First-principles data

crystal; system; functional; remark; result
α-cristobalite SiO2(101) with 4.9 single silanols per nm²; "C atom (in a molecule with no bond to the surface; bonded to H, O and 2 C) of intact adsorbed iPrOH, coverage 0.61 per nm²"; HSE06 ΔSCF on r2SCAN+rVV10 geometries; not checked against measurements; core-level C 1s binding-energy shift (relative to C bonded to H, O and 2 C in gaseous iPrOH) 0.27 eV
Si(100)-(2×1), with one OH and one H on each dimer, and every OH on the same side of the row; "C atom (in C2H6N; bonded to 3 H and N; one of 2 alike) of reacted Sn(NMe2)4 (split into C6H19N3Sn (with H from the slab, on Si) and C2H6N (on Si)), coverage 0.85 per nm²"; r2SCAN ΔSCF on r2SCAN+rVV10 geometries; "not checked against measurements; other products may be lower"; "C 1s CLS w.r.t. C coordinated to 3 H and 1 N in a free Sn(NMe2)4 molecule -0.99 eV; initial-state shift ΔE_init(C 1s) relative to C bonded to 3 H and N in a free Sn(NMe2)4 molecule 0.68 eV; final-state (screening) part of the C 1s shift (relative to C bonded to 3 H and N in gaseous Sn(NMe2)4) -1.67 eV"
Rh(111) (clean surface); "C atom (in CO; bonded to O, and to 3 Rh of the surface) of reacted Co(CO)3(NO) (split into C2CoNO3 (on Rh) and CO (on Rh)), at a coverage of 1.01/nm²"; r2SCAN ΔSCF on r2SCAN+rVV10 geometries; "not checked against measurements; other products may be lower"; "C 1s core-electron binding energy shift (ΔCEBE) from the C with bonded neighbours O and Co in Co(CO)₃(NO) vapour, once the pre-adsorption work function is added to the surface value -3.49 eV; initial-state part of the C 1s shift (relative to C bonded to O and Co in gaseous Co(CO)3(NO), after adding the adsorbate-free surface's work function) -0.25 eV; final-state (screening) part of the C 1s shift (relative to C bonded to O and Co in gaseous Co(CO)3(NO), after adding the adsorbate-free surface's work function) -3.24 eV"
Ru(0001), with a quarter layer of O in hcp hollows (2×2); "C atom (bonded to 3 H and N; one of 8 alike) of intact adsorbed Zr(NMe2)4, coverage 0.99 per nm²"; r2SCAN ΔSCF on r2SCAN+rVV10 geometries; not checked against measurements; "shift in carbon 1s binding energy from that of carbon bonded to 3 H and N in gaseous tetrakis(dimethylamino)zirconium, after addition of the adsorbate-free surface's work function -0.99 eV; initial-state part of the C 1s shift (relative to C bonded to 3 H and N in gaseous Zr(NMe2)4, after adding the adsorbate-free surface's work function) 1.18 eV; final-state (screening) part of the C 1s shift (relative to C bonded to 3 H and N in gaseous Zr(NMe2)4, after adding the adsorbate-free surface's work function) -2.17 eV"
β-Si₃N₄(0001) surface with 6.0 NH₂ and 6.0 NH groups per nm²; "C atom (in C4H11NSi; bonded to H, N and C) of the adsorbed product of the step N-SiH2(NEt2)* + H → N-SiH2(NEtCHMe)* + H2 (earlier: SiH2(NEt2)2 binds at N-H and loses NEt2 as HNEt2), at a coverage of 0.67/nm²"; HSE06 ΔSCF on r2SCAN+rVV10 geometries; "not checked against measurements; the product may have lower forms; about the mean of a spin-split line"; core-level C 1s binding-energy shift (relative to C bonded to 2 H, N and C in gaseous SiH2(NEt2)2) -2.05 eV
bare Mo(110); "C atom (bonded to 3 H and N; 2.8 Å above the adsorbate-free surface's top heavy atom; one of 4 alike) of intact adsorbed Sn(NMe2)4, coverage 0.89 per nm²"; RPBE ΔSCF on r2SCAN+rVV10 geometries; "not checked against measurements; at best metastable, as a reacted form is lower"; C 1s BE shift vs. C bonded to 3 H and N in Sn(NMe2)4(g) (WF of adsorbate-free surface added) -1.17 eV
fluorinated monoclinic HfO2(-111), with 18.3 F per nm²; "C atom (bonded to O and 2 C; one of 2 alike) of intact adsorbed hexafluoroacetylacetone (enol), coverage 0.76 per nm²"; PBEsol ΔSCF on r2SCAN+rVV10 geometries; "not checked against measurements; the surface is metastable, as it has a lower form; a bond of the surface opens"; C 1s binding energy shift relative to C bonded to O and 2 C in gas-phase Hhfac (heavy-atom neighbors at 1.31, 1.36 and 1.52 Å) 0.00 eV
hydroxylated m-ZrO₂(1̄11) slab with 4.5 bridge-bonded OH per nm² of surface; "C atom (in C6H17N2OZr; bonded to 3 H and N; one of 2 alike) of the adsorbed product of the step O-Zr(NEtMe)3* + H2O → O-Zr(NEtMe)2(OH)* + HNEtMe (earlier: Zr(NEtMe)4 binds at O-H and loses NEtMe as HNEtMe), at a coverage of 0.75/nm²"; r2SCAN ΔSCF on r2SCAN+rVV10 geometries; "not checked against measurements; the product may have lower forms"; "shift in carbon 1s binding energy from that of carbon bonded to 3 H and N in gaseous tetrakis(ethylmethylamino)zirconium -0.56 eV; initial-state part of the C 1s shift (relative to C bonded to 3 H and N in gaseous Zr(NEtMe)4) 0.48 eV; final-state (screening) part of the C 1s shift (relative to C bonded to 3 H and N in gaseous Zr(NEtMe)4) -1.04 eV"
bare W(110); "C atom (bonded to 3 F and C; C-F 1.33 to 1.39 Å, C-C 1.50 Å) of intact adsorbed hexafluoroacetylacetone (enol), coverage 0.88 per nm²"; r2SCAN ΔSCF on r2SCAN+rVV10 geometries; not checked against measurements; "core-level C 1s binding-energy shift (relative to C bonded to 3 F and C in gaseous Hhfac, 1.34, 1.34, 1.34 and 1.52 Å from its heavy neighbours, after adding the adsorbate-free surface's work function) -2.48 eV; initial-state part of the C 1s shift (relative to C bonded to 3 F and C in gaseous Hhfac, 1.34, 1.34, 1.34 and 1.52 Å from its heavy neighbours, after adding the adsorbate-free surface's work function) 0.00 eV; final-state (screening) part of the C 1s shift (relative to C bonded to 3 F and C in gaseous Hhfac, 1.34, 1.34, 1.34 and 1.52 Å from its heavy neighbours, after adding the adsorbate-free surface's work function) -2.48 eV"
nitrided SiO2 on the polar faces of 4H-SiC; "C atom (bonded to 4 Si at 1.87 to 1.89 Å; 6.4 Å into the 4H-SiC from the interface at the Si face (0001) of 4H-SiC) in a stack"; PBEsol ΔSCF on HSE06 geometries; "atoms' shifts narrowly missed their lab check; one small model of the interface"; "C 1s binding energy shift relative to the average inside the 4H-SiC -0.03 eV; C 1s ΔBE (initial state only, vs. 4H-SiC interior average) -0.03 eV; core-hole screening contribution to the C 1s shift with respect to the average line in the interior of the 4H-SiC 0.00 eV"
α-alumina; oxygen vacancy complexed with a carbon substitutional on oxygen, charge +2, atom: C with 1 O at 1.75 Å and 3 Al at 1.96 to 2.13 Å, part of the defect; r2SCAN ΔSCF; "such values missed their lab check; less sure, as charge may have moved towards the hole"; "C 1s core-level binding energy shift relative to substitutional C on the Al site in charge state +1 -7.32 eV; final-state contribution to the C 1s core-level shift relative to C on the Al site in charge state +1 -0.95 eV"
clean RuAl(110); "C atom (in CH3Si; bonded to 3 H and Si) of reacted SiMeCl3 (split into CH3Si (on Al and Ru) and 3 × Cl (on Al and Ru)), at a coverage of 1.00/nm²"; RPBE ΔSCF on r2SCAN+rVV10 geometries; "not checked against measurements; other products may be lower"; core-level C 1s binding-energy shift (relative to C bonded to 3 H and Si in gaseous SiMeCl3, after adding the adsorbate-free surface's work function) -1.91 eV
cubic diamond (carbon); substitutional sulfur, charge 0, atom: C with 3 C at 1.44 to 1.55 Å and 1 S at 1.71 Å, 1.7 Å from the defect; r2SCAN ΔSCF; such values missed their lab check; "C 1s XPS chemical shift relative to the defect-free host -1.45 eV; initial-state C 1s binding-energy shift with respect to the pristine crystal -0.88 eV; final-state relaxation contribution to the C 1s BE shift from the perfect-lattice value -0.57 eV"
Al(111) (clean surface); "C atom (bonded to H, N and C; one of 2 alike) of intact adsorbed pyridine, at a coverage of 0.91/nm²"; RPBE ΔSCF on r2SCAN+rVV10 geometries; not checked against measurements; core-level C 1s binding-energy shift (relative to C bonded to H, N and C in gaseous pyridine, after adding the adsorbate-free surface's work function) -2.00 eV
SiO2 on diamond(111); "C atom (bonded to 1 H at 1.08 Å and 3 C at 1.52 to 1.53 Å; 0.8 Å into the diamond from the interface) in a stack"; PBEsol ΔSCF on HSE06 geometries; "atoms' shifts narrowly missed their lab check; one small model of the interface"; "core-level C 1s binding-energy shift (relative to the mean line inside the diamond) -0.60 eV; initial-state part of the C 1s shift (relative to the mean line inside the diamond) -0.97 eV; final-state (screening) part of the C 1s shift (relative to the mean line inside the diamond) 0.37 eV"
Ir(111) (clean surface); "C atom (bonded to H and 2 C, and to Ir of the surface; one of 6 alike) of intact adsorbed benzene, at a coverage of 0.98/nm²"; r2SCAN ΔSCF on r2SCAN+rVV10 geometries; not checked against measurements; "core-level C 1s binding-energy shift (relative to C bonded to H and 2 C in gaseous C6H6, after adding the adsorbate-free surface's work function) -0.51 eV; initial-state part of the C 1s shift (relative to C bonded to H and 2 C in gaseous C6H6, after adding the adsorbate-free surface's work function) 2.34 eV; final-state (screening) part of the C 1s shift (relative to C bonded to H and 2 C in gaseous C6H6, after adding the adsorbate-free surface's work function) -2.85 eV"
Co(0001) (clean surface); "C atom (in C4H10Al; bonded to 3 H and C; one of 2 alike) of reacted AlEt3 (split into C4H10Al (on Co) and C2H5 (on Co)), at a coverage of 1.19/nm²"; RPBE ΔSCF on r2SCAN+rVV10 geometries; "not checked against measurements; other products may be lower"; core-level C 1s binding-energy shift (relative to C bonded to 3 H and C in gaseous AlEt3, after adding the adsorbate-free surface's work function) -1.19 eV